Simulation summary

1. bare Ru(0001), reaction [C2H2O2]H* + RuO4 → [C2H2O2]ORuO2(OH)* at a full inhibitor layer of acetic acid (bound by AcOH → C2H3O2* + ½ H2; 7.6 per nm²), 1.57 nm² cell: rev-vdW-DF2//r2SCAN+rVV10 (remark: not checked against measurements; from a constrained structure, not a true saddle) ΔE‡ relative to the separated reactants 0.30 eV
2. clean tungsten (110) surface, reaction HfCp(NMe2)3 → C11H22HfN3* + H* (by C-H scission; HfCp(NMe2)3 = (cyclopentadienyl)tris(dimethylamido)hafnium) at a full inhibitor layer of iodoethane (bound by EtI → C2H4* + I* + ½ H2; 2.7 per nm²), 1.48 nm² cell: rev-vdW-DF2//r2SCAN+rVV10 (remark: not checked against measurements; an unconfirmed saddle; the inhibitors move aside, over an unknown barrier) ΔE‡ relative to the separated reactants 0.20 eV, activation energy from the adsorbed state 0.85 eV, ETS(inhibited) − ETS(uninhibited), each at its best site 2.86 eV
3. amorphous Si3N4 with 4.3 NH2 and 4.3 NH per nm², reaction Ru(C6H6)(chd) → Ru(C6H6)* + chd (Ru(C6H6)(chd) = (benzene)(1,3-cyclohexadiene)ruthenium) at a full inhibitor layer of acetylacetone (enol) (bound by Hacac + NH2* → C5H7O2* + NH3; 3.4 per nm²), 1.16 nm² cell: optB88-vdW//r2SCAN+rVV10 (remark: not checked against measurements; a structure isn't fully relaxed; from a constrained structure, not a true saddle; its edge-sharing tetrahedra may be unusually reactive; one patch of a glass that a learned potential made; other bonds change too; the slab has a lower form) ΔE‡ relative to the separated reactants 6.50 eV, activation energy from the adsorbed state 7.26 eV, ETS(inhibited) − ETS(uninhibited), each at its best site 5.05 eV
4. amorphous SiO2 with 4.1 OH per 100 Å² of surface, reaction [C2H3O2]* + HfCp(OMe)3 → OMe* + [C2H3O2]Hf(C5H5)(OMe)2 (HfCp(OMe)3 = (cyclopentadienyl)trimethoxohafnium) at a full inhibitor layer of acetic acid (bound by AcOH + OH* → C2H3O2* + H2O; 3.4 per nm²), 1.45 nm² cell: optB88-vdW//r2SCAN+rVV10 (remark: not checked against measurements; one patch of a glass that a learned potential made; the slab has a lower form) ΔE‡ relative to the separated reactants -0.23 eV, activation energy from the adsorbed state 0.80 eV, reaction energy from the separated reactants to the adsorbed products -1.54 eV, ΔE, separated reactants → separated products -0.36 eV
5. clean copper (111) surface, reaction HfCp(NMe2)3 → Hf(C5H5)(NMe2)2* + NMe2* (HfCp(NMe2)3 = (cyclopentadienyl)tris(dimethylamido)hafnium) at a full inhibitor layer of HCOOH (bound by HCOOH → CHO2* + ½ H2; 6.7 per nm²), 1.48 nm² cell: optB88-vdW//r2SCAN+rVV10 (remark: not checked against measurements; a lower path may exist; a surface atom is drawn up, over an unknown barrier; from a constrained structure, not a true saddle; the inhibitors move aside, over an unknown barrier) ΔE‡ relative to the separated reactants 0.75 eV, activation energy from the adsorbed state 1.90 eV, ETS(inhibited) − ETS(uninhibited), each at its best site 1.15 eV
6. amorphous Al2O3 with 7.2 OH per 100 Å² of surface, reaction O-H* + WCl5 → O-WCl4* + HCl at a full inhibitor layer of acetylacetone (enol) (bound by Hacac + OH* → C5H7O2* + H2O; 3.6 per nm²), 1.11 nm² cell: r2SCAN+rVV10 (remark: not checked against measurements; a surface atom is drawn up, over an unknown barrier; an unconfirmed saddle; one patch of a glass that a learned potential made; the slab has a lower form) ΔE‡ relative to the separated reactants 0.97 eV, activation energy from the adsorbed state 1.65 eV, ETS(inhibited) − ETS(uninhibited), each at its best site 2.38 eV
7. clean molybdenum (110) surface, reaction [C4H9O3P]H* + Mo(NtBu)2(NMe2)2 → [C4H9O3P]Mo(NtBu)2(NMe2)* + HNMe2 (Mo(NtBu)2(NMe2)2 = bis(tert-butylimido)bis(dimethylamido)molybdenum) at a full inhibitor layer of butylphosphonic acid (bound by BuPO3H2 → PC4H10O3* + ½ H2; 5.9 per nm²), 1.54 nm² cell: optB88-vdW//r2SCAN+rVV10 (remark: not checked against measurements; from a constrained structure, not a true saddle) ΔE‡ relative to the separated reactants 5.54 eV, activation energy from the adsorbed state 6.37 eV
8. clean TiN (100) facet, reaction Ru(tmm)(CO)3 → Ru(tmm)(CO)2* + CO* (Ru(tmm)(CO)3 = tricarbonyl(trimethylenemethane)ruthenium) at a full inhibitor layer of hexafluoroacetylacetone (enol) (bound by Hhfac → C5HO2F6* + ½ H2; 2.8 per nm²), 1.78 nm² cell: optB88-vdW//r2SCAN+rVV10 (remark: not checked against measurements; from a constrained structure, not a true saddle; its electronic state is in doubt) ΔE‡ relative to the separated reactants 3.33 eV, activation energy from the adsorbed state 3.89 eV, ETS(inhibited) − ETS(uninhibited), each at its best site 3.90 eV
9. amorphous HfO2 with 6.7 OH per nm², reaction O-H* + Ru(EtCp)2 → O-Ru(EtCp)* + EtCpH (Ru(EtCp)2 = bis(ethylcyclopentadienyl)ruthenium), 1.19 nm² cell: ωB97M-V//r2SCAN+rVV10 (remark: r2SCAN+rVV10 missed its lab check on barriers; one patch of a glass that a learned potential made) ΔE‡ relative to the separated reactants 0.91 eV